Calculated properties

GGA-PBEsol run on hexagonal Mg₅Si₃ (space group P6₃/m, #176) finished: E_f = -0.11 eV per atom
revTPSS run on hexagonal Ba₃Sr₃CuSb₂ (space group P6̄2m, #189) finished: E_f = -0.56 eV per atom